Simulation summary

Compound, Theory, Remark, "Downhill hop rate across the step edge, per path, 25 °C [s⁻¹]", "Downhill hop rate across the step edge, per path, 100 °C [s⁻¹]", "Downhill hop rate across the step edge, per path, 250 °C [s⁻¹]", "Downhill hop rate across the step edge, per path, 400 °C [s⁻¹]"
"single Cu adatom at an In-substituted B-type step of Cu(111), with every second edge atom replaced by In", transition-state theory on RPBE with r²SCAN+rVV10's prefactor, "the same calculation in r2SCAN+rVV10 missed its lab check on barriers; the adatom is metastable, as it's lower once it enters or rearranges the surface; the added element's arrangement is assumed", 340000, 9.7e+06, 4.5e+08, 3.7e+09
single Ru adatom at an A-type step on Ru(0001), transition-state theory on RPBE with PBEsol's prefactor, the same calculation in r2SCAN+rVV10 missed its lab check on barriers, 0.0010, 1.4, 4800, 450000
"single Ir adatom at an Al-substituted B-type step of Ir(111), with every second edge atom replaced by Al", transition-state theory on RPBE with r²SCAN+rVV10's prefactor, "the same calculation in r2SCAN+rVV10 missed its lab check on barriers; the adatom is metastable, as it's lower once it enters or rearranges the surface; the added element's arrangement is assumed", 2.4, 610, 330000, 1.1e+07